Compound & Space group & System & Method & Remark & Result & lab value \\
\hline
CaGe$_{2}$O$_{5}$ & P$\bar{1}$, #2 & Na atom occupying a Ge lattice site (site 1 of 3), 1 in 8 & evGW0@r2SCAN & - & calculated widest DOS gap near the Fermi level E$_{F}$ 3.317 eV; calculated E$_{gap}$ (HOMO-LUMO) 3.317 eV & - \\
MgPbSSe & P-6m2 & Sb substituting for S (next to 6 Mg), 1 in 8 & M08-SO & doubtful & calculated widest DOS gap near the Fermi level E$_{F}$ 2.434 eV & - \\
CaCdI$_{4}$ & C2/m, #12 & - & r2SCAN+D3(BJ) & - & calculated widest DOS gap near the Fermi level E$_{F}$ 2.833 eV; calculated E$_{gap}$ (HOMO-LUMO) 2.833 eV & - \\
CaNiF$_{6}$ & R$\bar{3}$, #148 & Cl atom occupying a F lattice site, 1 in 24 & DFT (PBEsol) & - & calculated widest DOS gap near the Fermi level E$_{F}$ 1.082 eV; calculated E$_{gap}$ (HOMO-LUMO) 1.082 eV & - \\
ordered In$_{0.25}$Al$_{0.75}$Sb & R3m, #160 & Si atom occupying a Sb lattice site (site 1 of 4), 25% Si & DFT-LDA & - & calculated widest DOS gap near the Fermi level E$_{F}$ 0.461 eV; calculated E$_{gap}$ (HOMO-LUMO) 0.000 eV & - \\
rock-salt gallium nitride & - & W atom occupying a Ga lattice site, 1 in 16 & DFT-LDA & doubtful: the moment doesn't fit the electron count, so bands are partly filled on this k-mesh & calculated widest DOS gap near the Fermi level E$_{F}$ 0.402 eV; calculated E$_{gap}$ (HOMO-LUMO) 0.000 eV & undoped GaN (wurtzite, P63mc): band gap = 3.39 eV (298 K) \\
K$_{3}$BAs$_{2}$ & C2/c, #15 & - & HSE06 hybrid DFT & - & calculated widest DOS gap near the Fermi level E$_{F}$ 1.972 eV; calculated E$_{gap}$ (HOMO-LUMO) 1.972 eV & - \\
AgGeTaO$_{5}$ & C2/c, #15 & Pt atom occupying an Ag lattice site, 1 in 4 & DD-RSH-CAM & - & calculated widest DOS gap near the Fermi level E$_{F}$ 3.338 eV; calculated E$_{gap}$ (HOMO-LUMO) 3.338 eV; net spin magnetisation per cell 1 μ_B; maximum site-projected spin moment 0.748 μ_B & - \\
LiNbO3-type zinc metagermanate & R3c, #161 & - & SCAN+rVV10 & - & calculated widest DOS gap near the Fermi level E$_{F}$ 2.296 eV; calculated E$_{gap}$ (HOMO-LUMO) 2.296 eV & - \\
Y2ScGaN4 & C2/m & neutral Y-on-Sc antisite, 32-atom cell & DD-r2SCANH & - & calculated widest DOS gap near the Fermi level E$_{F}$ 1.713 eV; calculated E$_{gap}$ (HOMO-LUMO) 1.713 eV & - \\
Pb$_{7}$S$_{4}$Se$_{3}$ & Cm, #8 & Au atom occupying a Pb lattice site (site 7 of 7), 1 in 21 & HSE06 hybrid DFT & - & calculated widest DOS gap near the Fermi level E$_{F}$ 0.845 eV; calculated E$_{gap}$ (HOMO-LUMO) 0.000 eV & - \\
ordered Cd$_{0.25}$Hg$_{0.25}$Zn$_{0.5}$Te & R3m, #160 & Ag atom occupying a Zn lattice site (site 2 of 2), 1 in 8 & BLYP & - & calculated widest DOS gap near the Fermi level E$_{F}$ 0.204 eV; calculated E$_{gap}$ (HOMO-LUMO) 0.000 eV & - \\
hexagonal lithium cadmium borate & - & - & DFT-LDA & - & calculated widest DOS gap near the Fermi level E$_{F}$ 2.100 eV; calculated E$_{gap}$ (HOMO-LUMO) 2.100 eV & - \\
RbMgSbBr$_{6}$ & P312, #149 & Cl atom occupying a Br lattice site, 16.7% Cl & MN15 & - & calculated widest DOS gap near the Fermi level E$_{F}$ 5.360 eV; calculated E$_{gap}$ (HOMO-LUMO) 5.360 eV & - \\
LiO2Cl & - & S substituting for Cl in a sheet, 1 in 8 & HSEsol & - & calculated widest DOS gap near the Fermi level E$_{F}$ 2.816 eV; calculated E$_{gap}$ (HOMO-LUMO) 2.816 eV; net spin magnetisation per cell 1 μ_B; maximum site-projected spin moment 0.357 μ_B & - \\
CuGa$_{3}$Al$_{2}$O$_{8}$ & Imm2, #44 & F atom occupying an O lattice site (next to 2 Al and 2 Ga), 1 in 16 & HSE06 hybrid DFT & doubtful: the cell isn't fully relaxed & calculated widest DOS gap near the Fermi level E$_{F}$ 0.388 eV; calculated E$_{gap}$ (HOMO-LUMO) 0.000 eV & - \\
YBiO$_{2}$I$_{2}$ & P4mm, #99 & - & rVV10 & - & calculated widest DOS gap near the Fermi level E$_{F}$ 1.672 eV; calculated E$_{gap}$ (HOMO-LUMO) 1.672 eV & - \\
B$_{5}$P$_{2}$As$_{2}$Sb & Imm2, #44 & C atom occupying a B lattice site (next to 2 As and 2 Sb), 1 in 25 & HSE06 hybrid DFT & - & calculated widest DOS gap near the Fermi level E$_{F}$ 1.153 eV; calculated E$_{gap}$ (HOMO-LUMO) 0.000 eV & - \\
K$_{2}$SiAs$_{2}$ & Ibam, #72 & neutral H interstitial defect, 30-atom cell & HSE06 hybrid DFT & - & calculated widest DOS gap near the Fermi level E$_{F}$ 1.531 eV; calculated E$_{gap}$ (HOMO-LUMO) 0.000 eV & - \\
YWN$_{3}$ & R3c, #161 & P atom occupying a N lattice site, 1 in 24 & r2SCAN50 & - & calculated widest DOS gap near the Fermi level E$_{F}$ 4.380 eV; calculated E$_{gap}$ (HOMO-LUMO) 4.380 eV & - \\
ordered In$_{0.5}$Ga$_{0.5}$AlO$_{3}$ & R3m, #160 & Zn atom occupying an In lattice site, 1 in 4 & r2SCAN meta-GGA & - & calculated widest DOS gap near the Fermi level E$_{F}$ 2.993 eV; calculated E$_{gap}$ (HOMO-LUMO) 0.000 eV & - \\
Tl$_{2}$HgSiSe$_{4}$ & I$\bar{4}$2m, #121 & neutral vacant Hg site, 32-atom cell & r2SCAN meta-GGA & - & calculated widest DOS gap near the Fermi level E$_{F}$ 1.373 eV; calculated E$_{gap}$ (HOMO-LUMO) 0.000 eV & - \\
BaGe$_{3}$Se$_{4}$ & Pm, #6 & neutral vacant Se site (site 2 of 4), 32-atom cell & HSE06 hybrid DFT & - & calculated widest DOS gap near the Fermi level E$_{F}$ 0.742 eV; calculated E$_{gap}$ (HOMO-LUMO) 0.278 eV & - \\
Y2I3 & C2/m & Ti substituting for Y (9-fold site), 1 in 12 & HISS & - & calculated widest DOS gap near the Fermi level E$_{F}$ 0.841 eV; calculated E$_{gap}$ (HOMO-LUMO) 0.841 eV; net spin magnetisation per cell 1 μ_B; maximum site-projected spin moment 1.833 μ_B & - \\